Calculated properties

We ran DFT (r2SCAN) on the (V$_{\mathrm{Hf}}$–V$_{\mathrm{O}}$) defect complex in hafnon (hafnium orthosilicate) (lowest-energy configuration for each charge state) (remark: not checked against measurements) and found that its Ω$_{rel}$ at q = 0 is 5.0 Å3, its rate of change of formation energy with (001) in-plane biaxial tensile strain at charge 0 is -28 meV/%, its strain derivative of the defect formation energy for uniaxial stress along [100] (tensile strain positive), charge state 0, minimum over defect orientations is -119 meV/% and its maximum ∂E$_{form}$/∂ε over orientations, uniaxial tension along [100] with lateral relaxation, charge state 0 is 92 meV/%. We ran DFT (r2SCAN) on the (W$_{\mathrm{Hf}}$–O$_{\mathrm{i}}$) defect complex in HZO [#7] (atomically ordered alloy, global-minimum geometry for each charge state q) (remark: not checked against measurements) and found that its Ω$_{rel}$ for q = -1 with E$_{F}$ at the valence-band maximum is 5.1 Å3 and its V$_{rel}$ (q = -1, E$_{F}$ = CBM) is 3.0 Å3. When substitutional P on the Al site at the (111) intrinsic stacking fault in aluminum [#225] is calculated with r2SCAN (VASP), the relaxation volume far from the fault is -1.8 Å3. We ran DFT (r2SCAN) on the (P$_{\mathrm{N}}$–V$_{\mathrm{N}}$) defect complex in aluminum nitride (in the most stable geometry along its diffusion pathway) (remark: a rival form or path lies close; not checked against measurements) and found that its Ω$_{rel}$ for q = +1 with E$_{F}$ at the valence-band maximum is 14.0 Å3 and its V$_{rel}$ (q = +1, E$_{F}$ = CBM) is 20.7 Å3. We ran hybrid DFT (HSE06) on the (H$_{\mathrm{i}}$–H$_{\mathrm{i}}$) defect complex in zinc-blende ZnS [#216] (lowest-energy configuration for each charge state) (remark: the pair may not be bound; not checked against measurements) and found that its Ω$_{rel}$ for q = +2 with E$_{F}$ at the valence-band maximum is 29.7 Å3, its V$_{rel}$ (q = +2, E$_{F}$ = CBM) is 50.0 Å3, its lowest (most negative or least positive) strain derivative of the formation energy among defect orientations, (001) biaxial tension, charge state +2, Fermi level at the valence band maximum is -122 meV/%, its largest (most positive) strain derivative of the formation energy among defect orientations, (001) biaxial tension, charge state +2, Fermi level at the valence band maximum is -107 meV/%, its dE_f/dε for uniaxial stress ∥ [110] (ε > 0 in tension, q = +2, E$_{F}$ = E$_{VBM}$, min. over orientations) is -75 meV/% and its strain coefficient of the formation energy (tension positive) for uniaxial loading along [110] with free lateral relaxation, most positive over orientations, charge +2, Fermi level at E$_{V}$ is -47 meV/%. We ran DFT (r2SCAN) on the (Li$_{\mathrm{Mg}}$–V$_{\mathrm{O}}$) defect complex in magnesia (lowest-energy configuration for each charge state) (remark: not checked against measurements) and found that its Ω$_{rel}$ for q = -1 with E$_{F}$ at the valence-band maximum is 2.3 Å3, its V$_{rel}$ (q = -1, E$_{F}$ = CBM) is -7.5 Å3, its lowest (most negative or least positive) strain derivative of the formation energy among defect orientations, (001) biaxial tension, charge state -1, Fermi level at the valence band maximum is -36 meV/%, its largest (most positive) strain derivative of the formation energy among defect orientations, (001) biaxial tension, charge state -1, Fermi level at the valence band maximum is -32 meV/%, its dE_f/dε for uniaxial stress ∥ [110] (ε > 0 in tension, q = -1, E$_{F}$ = E$_{VBM}$, min. over orientations) is -17 meV/% and its strain coefficient of the formation energy (tension positive) for uniaxial loading along [110] with free lateral relaxation, most positive over orientations, charge -1, Fermi level at E$_{V}$ is -15 meV/%. When an Ag$_{\mathrm{i}}$ center in 4H-silicon carbide (lowest-energy configuration for each charge state) is calculated with hybrid DFT (HSE06) (remark: not checked against measurements), the Ω$_{rel}$ for q = +1 with E$_{F}$ at the valence-band maximum is 18.4 Å3, the V$_{rel}$ (q = +1, E$_{F}$ = CBM) is 18.8 Å3, the slope of defect formation energy vs. (001) biaxial tensile strain, charge state +1, Fermi level at VBM is -540 meV/% and the ∂E$_{form}$/∂ε for [100] uniaxial loading with free lateral relaxation, tensile strain positive, charge +1, Fermi energy at the VBM is -213 meV/%. When Co on Ir's site next to a vacancy of Ir in fcc Ir [Fm-3m] (in the lowest form on its migration path) is calculated with DFT (r2SCAN) (remark: the same calculation in PBEsol missed its lab check), the relaxation volume is -7.4 Å3. When one carbon atom captured by a single vacancy in cobalt [#225] (FM, C coordinated by 5 Co) is calculated with RPBE (remark: rough, from a coarse k-mesh), the relaxation volume is 0.4 Å3. We ran DFT (r2SCAN) on a Be$_{\mathrm{Al}}$ center in L12 scandium trialuminide (remark: not checked against measurements) and found that its relaxation volume is -5.4 Å3, its biaxial strain coefficient of the defect formation energy ((001) plane, tensile positive), lowest value over all orientations is 49 meV/%, its max. slope of formation energy vs. (001) in-plane biaxial tensile strain across orientational variants of the defect is 52 meV/% and its ∂E$_{form}$/∂ε for [100] uniaxial loading with free lateral relaxation, tensile strain positive is 21 meV/%. We ran DFT (r2SCAN) on interstitial O in Pd2Si [P-62m] (most stable site, O next to 2 Si, host Si displaced off the lattice sites) (remark: rough, from a coarse k-mesh) and found that its relaxation volume is 14.0 Å3. When interstitial C in Zr3Al [Pm-3m] is calculated with DFT (r2SCAN), the relaxation volume in a 216-site supercell is 11.2 Å3 and the shortest defect–Zr distance is 2.25 Å. We ran hybrid DFT (HSE06) on Zr on Sc's site in cubic Sc2O3 [Ia-3] (in its lowest form at each charge) (remark: not checked against measurements) and found that its Ω$_{rel}$ for q = -1 with E$_{F}$ at the valence-band maximum is 6.3 Å3, its V$_{rel}$ (q = -1, E$_{F}$ = CBM) is 5.0 Å3, its lowest (most negative or least positive) strain derivative of the formation energy among defect orientations, (001) biaxial tension, charge state -1, Fermi level at the valence band maximum is -85 meV/%, its largest (most positive) strain derivative of the formation energy among defect orientations, (001) biaxial tension, charge state -1, Fermi level at the valence band maximum is -74 meV/%, its dE_f/dε for uniaxial stress ∥ [110] (ε > 0 in tension, q = -1, E$_{F}$ = E$_{VBM}$, min. over orientations) is -58 meV/% and its strain coefficient of the formation energy (tension positive) for uniaxial loading along [110] with free lateral relaxation, most positive over orientations, charge -1, Fermi level at E$_{V}$ is -7 meV/%. When Ti on Si's site in Si2N2O [Cmc21] (in its lowest form at each charge) is calculated with hybrid DFT (HSE06) (remark: not checked against measurements), the Ω$_{rel}$ at q = 0 is 8.4 Å3, the rate of change of formation energy with (001) in-plane biaxial tensile strain at charge 0 is -140 meV/% and the strain derivative of the defect formation energy under uniaxial tension along [100], charge state 0 is -70 meV/%. We ran hybrid DFT (HSE06) on the (H$_{\mathrm{i}}$–H$_{\mathrm{i}}$) defect complex in silicon (lowest-energy configuration for each charge state) and found that its Ω$_{rel}$ at q = 0 is 4.8 Å3, its lower bound over defect orientations of the formation energy change per unit tensile biaxial strain in the (001) plane, defect charge 0 is -41 meV/%, its largest (most positive or least negative) strain derivative of the formation energy among defect orientations, (001) biaxial tension, q = 0 is -35 meV/%, its strain derivative of the defect formation energy for uniaxial stress along [110] (tensile strain positive), charge state 0, minimum over defect orientations is -19 meV/% and its maximum ∂E$_{form}$/∂ε over orientations, uniaxial tension along [110] with lateral relaxation, charge state 0 is -16 meV/%. We ran DFT-PBEsol on a Mo$_{\mathrm{Rh}}$ center in rhodium metal (remark: this method missed its lab check) and found that its relaxation volume is 1.5 Å3, its dE_f/dε for biaxial strain in the (111) plane, tension positive is -41 meV/% and its ∂E$_{form}$/∂ε for [100] uniaxial loading with free lateral relaxation, tensile strain positive is -11 meV/%.